With revPBE, we obtain for rock-salt NaF (Fm-3m, cubic) (P = 4.5 GPa) a hole mass (harmonic mean over directions) of 2.567 m_e.

With DFT (r2SCAN), we obtain for NaNCO (R3m) (+2% biaxial strain in the (0001) plane) a strain normal to the (0001) plane of -0.907 %.

Calculations on tetragonal TaTiNbN3 (I4mm, tetragonal) with DFT (r2SCAN) yield a resistivity times mean free path, ρλ (along c) of 7.885 10⁻¹⁶ Ω m².

With DFT-PBEsol, we obtain for cubic Al4P3N (P-43m, cubic) a Vickers hardness (empirical estimate) of 8.293 GPa, a longitudinal speed of sound in a polycrystal of 8.307 km/s, a transverse speed of sound in a polycrystal of 4.622 km/s and an elastic Debye temperature of 592.0 K.

With PBE+D3(BJ), we obtain for CsCl-type LuAu (under biaxial strain of +3% in the (001) plane, other dimensions fixed) a density of states within about 0.2 eV of the Fermi level of 0.500 states/eV per atom, a mean Fermi velocity of 6.960 10⁵ m/s and a mean in-plane stress, positive in tension of 6.120 GPa.

With PET-OMAD-S (machine-learned potential), we obtain for tetragonal Cs2HF (P4/mmm, tetragonal) a bulk modulus of 18 GPa.

Calculations on tetragonal TiCuCoAl (P4mm, tetragonal) with DFT-PBEsol yield a volume of 12.7 Å³ per atom.

When unstrained GaN (P63mc) is measured, the electronic permittivity is 5.3. When unstrained GaN (wurtzite, P63mc) is measured, the refractive index is 2.4 (at 555 nm, 300 K). With DFT-PBEsol, we obtain for GaN (ε_biax = +1.6% in the (11-20) plane) a lowest optical phonon at the zone centre (negative if imaginary) of 135.4 cm⁻¹, a mean electronic relative permittivity of 6.010 and a long-wavelength refractive index (mean over directions) of 2.451.